Simulation summary

Task: estimate the r2SCAN on r2SCAN+rVV10 geometries result for intact adsorbed acetic acid on dried amorphous SiO₂ substrate with exposed, strained silicon sites and 1.4 × 10¹⁴ free OH groups per cm² (surface coverage 0.69 nm⁻²) (remark: one small patch, and a learned potential made the glass; the surface is metastable, as it has a lower form; at best metastable, as a reacted form is lower).
Answer: shift of the vacuum level by the adsorbate (relative to the adsorbate-free surface) -0.86 eV

Q: What does r2SCAN on r2SCAN+rVV10 geometries give for intact adsorbed SiMe3(OMe) on clean Si(100)-p(2×2) with buckled dimers (surface coverage 0.85 nm⁻²) (remark: at best metastable, as a reacted form is lower)?
A: The shift of the vacuum level by the adsorbate (relative to the adsorbate-free surface) is -1.30 eV.

Task: estimate the r2SCAN on r2SCAN+rVV10 geometries result for intact adsorbed AlMe3 on β-Si3N4(0001) with 6.0 NH2 and 6.0 NH per nm² (coverage 0.67 per nm²).
Answer: shift of the vacuum level by the adsorbate (relative to the adsorbate-free surface) 1.02 eV

Q: What does r2SCAN on r2SCAN+rVV10 geometries give for the adsorbed product of the step O-H* + MoCl5 → O-MoCl4* + HCl on hydroxylated monoclinic HfO₂(-111) surface (2.3 terminal OH/nm², 2.3 bridging OH/nm²) (surface coverage 0.76 nm⁻²) (remark: the product may have lower forms)?
A: The shift of the vacuum level by the adsorbate (relative to the adsorbate-free surface) is 0.84 eV.